Simulation summary

tetragonal Ga2ZnCuBa (No. 119) by DFT (r2SCAN) → elastic constant C11 110 GPa, elastic constant C12 19.9 GPa, elastic constant C13 45.8 GPa, elastic constant C33 56.6 GPa, elastic constant C44 22.5 GPa, elastic constant C66 14.3 GPa
paraelectric lithium niobate by DFT (r2SCAN) → elastic constant C11 294 GPa, elastic constant C12 72.7 GPa, elastic constant C13 104 GPa, elastic constant C33 283 GPa, elastic constant C44 113 GPa, elastic constant C14 -32.9 GPa
triclinic C8H15NO2 (No. 2) by r2SCAN+rVV10 → elastic constant C11 38.7 GPa, elastic constant C12 10.4 GPa, elastic constant C13 13.0 GPa, elastic constant C22 36.5 GPa, elastic constant C23 6.2 GPa, elastic constant C33 28.2 GPa
monoclinic Gd2GeO5 (No. 15) by DFT (r2SCAN) → elastic constant C46 13.6 GPa
LaNi2Ga9 (P6/mmm) by DFT (r2SCAN) (remark: elastically unstable) → elastic constant C11 101 GPa, elastic constant C12 124 GPa, elastic constant C13 47.0 GPa, elastic constant C33 137 GPa, elastic constant C44 5.6 GPa
monoclinic In2Ni2Ba (No. 12) by DFT (r2SCAN) → elastic constant C44 42.9 GPa, elastic constant C55 28.9 GPa, elastic constant C66 24.3 GPa, elastic constant C15 -7.9 GPa, elastic constant C25 -2.1 GPa, elastic constant C35 -10.1 GPa
hexagonal CoScGe (No. 189) by DFT (r2SCAN) → elastic constant C11 200 GPa, elastic constant C12 54.4 GPa, elastic constant C13 91.0 GPa, elastic constant C33 179 GPa, elastic constant C44 104 GPa
Ba3Ag4Zn2 (C2/m) by DFT (r2SCAN) → elastic constant C46 1.1 GPa
orthorhombic CuRuNiTa (No. 47) by DFT (r2SCAN) → elastic constant C44 134 GPa, elastic constant C55 144 GPa, elastic constant C66 151 GPa
tetragonal Ir4NbY2Si3 (No. 115) by DFT (r2SCAN) → elastic constant C11 257 GPa, elastic constant C12 164 GPa, elastic constant C13 152 GPa, elastic constant C33 272 GPa, elastic constant C44 61.3 GPa, elastic constant C66 104 GPa
orthorhombic Ir4CrV3 (No. 65) by DFT (r2SCAN) → elastic constant C11 375 GPa, elastic constant C12 193 GPa, elastic constant C13 234 GPa, elastic constant C22 378 GPa, elastic constant C23 192 GPa, elastic constant C33 356 GPa
Ni2RhBi4 (C2/m) by DFT (r2SCAN) → elastic constant C46 8.8 GPa
rhombohedral scandia (No. 167) by DFT (r2SCAN) → elastic constant C11 334 GPa, elastic constant C12 160 GPa, elastic constant C13 119 GPa, elastic constant C33 265 GPa, elastic constant C44 92.6 GPa, elastic constant C14 11.9 GPa
rhombohedral UY6O12 (No. 148) by DFT (r2SCAN) → elastic constant C11 233 GPa, elastic constant C12 125 GPa, elastic constant C13 89.2 GPa, elastic constant C33 249 GPa, elastic constant C44 68.7 GPa, elastic constant C14 -15.0 GPa
Ti3MoN4 (Pm-3m) by DFT (r2SCAN) → elastic constant C11 595 GPa, elastic constant C12 170 GPa, elastic constant C44 140 GPa
rhombohedral ULu6O12 (No. 148) by DFT (r2SCAN) → elastic constant C11 242 GPa, elastic constant C12 135 GPa, elastic constant C13 93.8 GPa, elastic constant C33 264 GPa, elastic constant C44 71.8 GPa, elastic constant C14 -20.4 GPa
BaAgGe (Imm2) by DFT (r2SCAN) → elastic constant C44 24.8 GPa, elastic constant C55 33.8 GPa, elastic constant C66 20.6 GPa
tetragonal SnMgPr (No. 139) by DFT (r2SCAN) → elastic constant C11 106 GPa, elastic constant C12 50.6 GPa, elastic constant C13 19.8 GPa, elastic constant C33 117 GPa, elastic constant C44 30.3 GPa, elastic constant C66 67.2 GPa
triclinic La2B4O9 (No. 2) by DFT (r2SCAN) → elastic constant C44 78.2 GPa, elastic constant C55 72.9 GPa, elastic constant C66 77.8 GPa, elastic constant C14 -22.4 GPa, elastic constant C15 -21.4 GPa, elastic constant C16 5.3 GPa
BiInS3 (P21/m) by r2SCAN+rVV10 → elastic constant C46 -2.9 GPa
tetragonal AuRuY2C (No. 123) by DFT (r2SCAN) → elastic constant C11 219 GPa, elastic constant C12 44.8 GPa, elastic constant C13 60.7 GPa, elastic constant C33 412 GPa, elastic constant C44 36.1 GPa, elastic constant C66 41.6 GPa
orthorhombic SnFe2P (No. 59) by DFT (r2SCAN) → elastic constant C44 79.2 GPa, elastic constant C55 70.1 GPa, elastic constant C66 113 GPa
Ba4SrO5 (I4/m) by DFT (r2SCAN) → elastic constant C16 2.9 GPa
CaBi2O(BO3)2 (Pnma) by r2SCAN+rVV10 → elastic constant C44 39.4 GPa, elastic constant C55 38.0 GPa, elastic constant C66 19.7 GPa
Tutton salt Rb2Mg(SO4)2·6H2O by DFT (r2SCAN) → elastic constant C44 9.6 GPa, elastic constant C55 14.6 GPa, elastic constant C66 6.6 GPa, elastic constant C15 -5.3 GPa, elastic constant C25 1.7 GPa, elastic constant C35 -2.8 GPa
monoclinic Ti3LaO7 (No. 11) by r2SCAN+U → elastic constant C11 236 GPa, elastic constant C12 126 GPa, elastic constant C13 78.6 GPa, elastic constant C22 358 GPa, elastic constant C23 115 GPa, elastic constant C33 199 GPa
orthorhombic ScY3Ge2C (No. 71) by DFT (r2SCAN) → elastic constant C11 195 GPa, elastic constant C12 26.5 GPa, elastic constant C13 41.6 GPa, elastic constant C22 200 GPa, elastic constant C23 29.7 GPa, elastic constant C33 181 GPa
Sc3Pt2Zn (P-3m1) by DFT (r2SCAN) → elastic constant C11 197 GPa, elastic constant C12 95.7 GPa, elastic constant C13 84.4 GPa, elastic constant C33 199 GPa, elastic constant C44 37.0 GPa, elastic constant C14 -11.5 GPa
monoclinic V3CaO8 (No. 12) by r2SCAN+U → elastic constant C44 53.7 GPa, elastic constant C55 42.9 GPa, elastic constant C66 39.4 GPa, elastic constant C15 -25.7 GPa, elastic constant C25 -7.4 GPa, elastic constant C35 0.0 GPa
Y2Al2Ge (Cmcm) by DFT (r2SCAN) → elastic constant C11 138 GPa, elastic constant C12 36.8 GPa, elastic constant C13 55.4 GPa, elastic constant C22 179 GPa, elastic constant C23 42.6 GPa, elastic constant C33 136 GPa
monoclinic SnRhS3 (No. 11) by r2SCAN+rVV10 → elastic constant C44 12.3 GPa, elastic constant C55 13.8 GPa, elastic constant C66 43.0 GPa, elastic constant C15 -0.5 GPa, elastic constant C25 1.5 GPa, elastic constant C35 0.2 GPa
monoclinic Au6Mg5Ca (No. 10) by DFT (r2SCAN) → elastic constant C11 136 GPa, elastic constant C12 70.2 GPa, elastic constant C13 43.1 GPa, elastic constant C22 106 GPa, elastic constant C23 69.0 GPa, elastic constant C33 131 GPa